We ran r2SCAN, from the Fermi surface on MgAg₆In₂ (P4₂/mnm, no. 136) and found that its average plasma frequency ωp is 7.05 eV.
We ran r2SCAN, from the Fermi surface on Mg₃Au₂ (I4/mmm, no. 139) and found that its average plasma frequency ωp is 7.69 eV.
We ran r2SCAN, from the Fermi surface on 1T-rhodium ditelluride (P3̄m1, no. 164) and found that its average plasma frequency ωp is 5.39 eV.
When Zr₂ZnN (Cmcm, no. 63) is calculated with r2SCAN, from the Fermi surface, the average plasma frequency ωp is 3.14 eV.
When LaZrPd₆ (P4/mmm, no. 123) is calculated with r2SCAN, from the Fermi surface, the average plasma frequency ωp is 3.77 eV.
We ran r2SCAN, from the Fermi surface on Y₄Co₃Cu (Pmm2, no. 25) and found that its average plasma frequency ωp is 1.56 eV.
We ran r2SCAN+rVV10, from the Fermi surface on Ni₂Se₃ (P3̄1c, no. 163) and found that its average plasma frequency ωp is 2.69 eV.
We ran r2SCAN, from the Fermi surface on Ni₅GaAl₂ (Cmmm, no. 65) and found that its average plasma frequency ωp is 3.97 eV.
We ran r2SCAN, from the Fermi surface on Sc5GeS4 (I4/m) and found that its average plasma frequency ωp is 4.71 eV.
When Ti₅Sn₃ (P6₃/mcm, no. 193) is calculated with r2SCAN, from the Fermi surface, the average plasma frequency ωp is 2.08 eV.
When HgBi₂ (P3̄m1, no. 164) is calculated with r2SCAN+rVV10, from the Fermi surface, the average plasma frequency ωp is 4.71 eV.
When Cr3S4-type FeTi₂S₄ (C2/m, no. 12) is calculated with r2SCAN, from the Fermi surface, the average plasma frequency ωp is 2.12 eV.
We ran r2SCAN, from the Fermi surface on MoPt (P4/mmm) and found that its average plasma frequency ωp is 4.37 eV.
We ran r2SCAN, from the Fermi surface on Y₂IrGa₃ (P6₃/mmc, no. 194) and found that its average plasma frequency ωp is 2.72 eV.
We ran r2SCAN, from the Fermi surface on Ag2In3 (P-3m1) and found that its average plasma frequency ωp is 7.34 eV.
When L12-ordered AgAu₃ is calculated with r2SCAN+rVV10, from the Fermi surface, the average plasma frequency ωp is 8.48 eV.